We ran r2SCAN+SOC on conduction electrons in Ca2Ti2SnO8 (calcium titanium tin oxide) [#12] and found that its Seebeck coefficient S at room temperature and doping concentration 1e+18 cm⁻³ is -694 μV/K, its Seebeck coefficient S at room temperature and doping concentration 1e+19 cm⁻³ is -496 μV/K, its Seebeck coefficient S at room temperature and doping concentration 1e+20 cm⁻³ is -300 μV/K and its Seebeck coefficient S at room temperature and doping concentration 1e+21 cm⁻³ is -118 μV/K.
We ran r2SCAN+SOC on holes in Na3MgHP2O8 [P-1] and found that its Seebeck coefficient S at room temperature and doping concentration 1e+18 cm⁻³ is 704 μV/K, its Seebeck coefficient S at room temperature and doping concentration 1e+19 cm⁻³ is 506 μV/K, its Seebeck coefficient S at room temperature and doping concentration 1e+20 cm⁻³ is 310 μV/K and its Seebeck coefficient S at room temperature and doping concentration 1e+21 cm⁻³ is 128 μV/K.
We ran HSE06+SOC on conduction electrons in γ′-GaSe [#166] and found that its Seebeck coefficient S at room temperature and doping concentration 1e+18 cm⁻³ is -252 μV/K, its Seebeck coefficient S at room temperature and doping concentration 1e+19 cm⁻³ is -103 μV/K, its Seebeck coefficient S at room temperature and doping concentration 1e+20 cm⁻³ is -84 μV/K and its Seebeck coefficient S at room temperature and doping concentration 1e+21 cm⁻³ is -45 μV/K.
When conduction electrons in As2STe2 [#166] is calculated with r2SCAN+SOC (remark: The undoped crystal's own electrons and holes change the coefficient by 10 μV/K or more up to 10¹⁸ per cm³ at 600 K and up to 10¹⁹ at 900 K, and the second set's often at heavier doping and lower temperature too. Those values hang on the gap, and on giving electrons and holes the same relaxation time. r2SCAN usually makes a gap too narrow. HSE06 gives these bands a gap of 0.81 eV), the Seebeck coefficient S at room temperature and doping concentration 1e+18 cm⁻³ is -280 μV/K, the Seebeck coefficient S at room temperature and doping concentration 1e+19 cm⁻³ is -139 μV/K, the Seebeck coefficient S at room temperature and doping concentration 1e+20 cm⁻³ is -85 μV/K and the Seebeck coefficient S at room temperature and doping concentration 1e+21 cm⁻³ is -45 μV/K.
We ran r2SCAN+SOC on holes in YI3 [R-3] and found that its Seebeck coefficient S at room temperature and doping concentration 1e+18 cm⁻³ is 504 μV/K, its Seebeck coefficient S at room temperature and doping concentration 1e+19 cm⁻³ is 311 μV/K, its Seebeck coefficient S at room temperature and doping concentration 1e+20 cm⁻³ is 152 μV/K and its Seebeck coefficient S at room temperature and doping concentration 1e+21 cm⁻³ is 52 μV/K.
We ran r2SCAN+SOC on mobile holes (h⁺) in AlCsH8N4 [#85] (remark: The holes are so heavy that they may hop rather than move in bands, which the calculation assumes) and found that its Seebeck coefficient S at room temperature and doping concentration 1e+18 cm⁻³ is 777 μV/K, its Seebeck coefficient S at room temperature and doping concentration 1e+19 cm⁻³ is 579 μV/K, its Seebeck coefficient S at room temperature and doping concentration 1e+20 cm⁻³ is 381 μV/K and its Seebeck coefficient S at room temperature and doping concentration 1e+21 cm⁻³ is 182 μV/K.
When conduction electrons in O6PtTeZn [#163] is calculated with r2SCAN+SOC, the Seebeck coefficient S at room temperature and doping concentration 1e+18 cm⁻³ is -374 μV/K, the Seebeck coefficient S at room temperature and doping concentration 1e+19 cm⁻³ is -187 μV/K, the Seebeck coefficient S at room temperature and doping concentration 1e+20 cm⁻³ is -57 μV/K and the Seebeck coefficient S at room temperature and doping concentration 1e+21 cm⁻³ is -54 μV/K.
When holes in Nb2NiRuSn2 [I-42d] is calculated with HSE06+SOC, the Seebeck coefficient S at room temperature and doping concentration 1e+18 cm⁻³ is 422 μV/K, the Seebeck coefficient S at room temperature and doping concentration 1e+19 cm⁻³ is 235 μV/K, the Seebeck coefficient S at room temperature and doping concentration 1e+20 cm⁻³ is 123 μV/K and the Seebeck coefficient S at room temperature and doping concentration 1e+21 cm⁻³ is 91 μV/K.
We ran r2SCAN+SOC on mobile holes (h⁺) in novgorodovaite (Ca2(C2O4)Cl2·2H2O) (remark: The holes are so heavy that they may hop rather than move in bands, which the calculation assumes) and found that its Seebeck coefficient S at room temperature and doping concentration 1e+18 cm⁻³ is 777 μV/K, its Seebeck coefficient S at room temperature and doping concentration 1e+19 cm⁻³ is 579 μV/K, its Seebeck coefficient S at room temperature and doping concentration 1e+20 cm⁻³ is 381 μV/K and its Seebeck coefficient S at room temperature and doping concentration 1e+21 cm⁻³ is 184 μV/K.
When electrons in Ca5Al6O14 [Cmc21] is calculated with r2SCAN+SOC, the Seebeck coefficient S at room temperature and doping concentration 1e+18 cm⁻³ is -390 μV/K, the Seebeck coefficient S at room temperature and doping concentration 1e+19 cm⁻³ is -201 μV/K and the Seebeck coefficient S at room temperature and doping concentration 1e+20 cm⁻³ is -62 μV/K.
We ran r2SCAN+SOC on conduction electrons in YScN2 (yttrium scandium nitride) [#123] (remark: The undoped crystal's own electrons and holes change the coefficient by 10 μV/K or more up to 10¹⁸ per cm³ at 600 K and up to 10¹⁹ at 900 K, and the second set's often at heavier doping and lower temperature too. Those values hang on the gap, and on giving electrons and holes the same relaxation time. r2SCAN usually makes a gap too narrow. HSE06 gives these bands a gap of 0.97 eV) and found that its Seebeck coefficient S at room temperature and doping concentration 1e+18 cm⁻³ is -446 μV/K, its Seebeck coefficient S at room temperature and doping concentration 1e+19 cm⁻³ is -252 μV/K, its Seebeck coefficient S at room temperature and doping concentration 1e+20 cm⁻³ is -92 μV/K and its Seebeck coefficient S at room temperature and doping concentration 1e+21 cm⁻³ is -24 μV/K.
We ran r2SCAN+SOC on mobile holes (h⁺) in C8H6CdCl2N4 [#63] and found that its Seebeck coefficient S at room temperature and doping concentration 1e+18 cm⁻³ is 689 μV/K, its Seebeck coefficient S at room temperature and doping concentration 1e+19 cm⁻³ is 490 μV/K, its Seebeck coefficient S at room temperature and doping concentration 1e+20 cm⁻³ is 293 μV/K and its Seebeck coefficient S at room temperature and doping concentration 1e+21 cm⁻³ is 99 μV/K.